We ran EAM (force field) on FeCoNi2 (space group P4/mmm) and found that its elastic constant C44 is 109.9 GPa, its highest zone-centre vibration of the computed cell is 311.1 cm⁻¹ and its Poisson's ratio (Hill average) is 0.325.
When Mo2NbTaC2 (space group P3m1) is calculated with PET-OMat-S (machine-learned potential), the elastic constant C44 is 84.95 GPa, the Poisson's ratio (Hill average) is 0.303, the longitudinal speed of sound in a polycrystal is 6.167 km/s, the transverse speed of sound in a polycrystal is 3.280 km/s and the elastic Debye temperature is 460.2 K.